SSe₇Zr₄, 2D form by WC → ionization energy 5.71 eV
S₅SeSn₂Ti (No. 156), uniaxial [0001] strain of +0.75% by rev-vdW-DF2 → volume 22.3 Å³/atom
V₂S₅ (vanadium pentasulfide) (No. 65), at a pressure of 0.5 GPa by MACE-MPA-0 (machine-learned potential) → volume 21.3 Å³/atom
InGaP2 (P3m1), -0.75% biaxial strain in the (10-10) plane by GFN1-xTB (tight binding) → energy relative to the unstrained cell 1.081 meV/atom, mean in-plane stress, positive in tension -0.963 GPa
AuLuSSe (No. 109) by PET-MAD-S 1.6 (machine-learned potential) → lowest optical phonon at the zone centre (negative if imaginary) -31.44 cm⁻¹
tin chloride (SnCl₅), 2D form by GGA-PBEsol → calculated band gap 0.00 eV
gold gallium telluride (AuGaTe₂) (No. 65), P4/mmm ordering, 67% unlike pairs by GGA-PBEsol (remark: doubtful: the k-mesh, or the interpolation on it, may be too coarse) → density of states within about 0.4 eV of the Fermi level 0.483 states/eV per atom
iron platinum boride (FePtB) (No. 69), using the FeCoB cell parameters by DFT-LDA → net magnetic moment 0.34 μB/atom
barium niobium titanium oxide (Ba₂NbTiO₆) (No. 123), [100]–[001] shear strain: +6.75% by GGA-PBEsol → density of states within about 0.2 eV of the Fermi level 0.218 states/eV per atom, energy relative to the unstrained cell 18.93 meV/atom, shear stress 6.949 GPa
Al (R-3m) by DFT-LDA → density of states within about 0.4 eV of the Fermi level 0.234 states/eV per atom
magnesium zinc tungsten oxide (MgZnW₂O₈) (No. 3) by GGA-PBE → hole mass (harmonic mean over directions) 2.264 m_e
Mo₂STe₃ (No. 156) by optB88-vdW → formation energy -0.36 eV/atom
cadmium gallium carbide (Cd₃GaC) (No. 221) by r2SCAN meta-GGA → Poisson's ratio (Hill average) 0.406, longitudinal speed of sound in a polycrystal 3.460 km/s, transverse speed of sound in a polycrystal 1.377 km/s, elastic Debye temperature 172.1 K
lanthanum yttrium aluminum oxide (LaYAl₂O₆) (No. 121), -3% biaxial strain parallel to (001) by GGA-PBE → strain normal to the (001) plane 2.430 %
hafnium zirconium oxide (HfZr₃O₈) (No. 115) by GGA-PBE (remark: without LO-TO splitting) → highest zone-center phonon frequency 635 cm-1
orthorhombic Sr2Si (Pnma), +1.5% biaxial strain in the (010) plane, other dimensions held by GGA-PBE → energy relative to the unstrained cell 2.239 meV/atom, mean in-plane stress, positive in tension 0.936 GPa